DFT results

a Ge dangling bond (backed by two Ge and one Si) near the interface of SiO2 on relaxed Si0.25Ge0.75(001), 0.5 Å into the Si0.25Ge0.75 from interface 2, total charge +1, reaction: Ge-H + H in a bond of the channel → bare Ge + H2; HISS (remark: one path at one site in one model; the reactants have a lower arrangement; the same calculation in HSE06 missed its lab check); initial-state energy relative to an isolated neutral dangling bond, gas-phase H2 and a hole at the valence-band maximum of Si0.25Ge0.75: -0.04 eV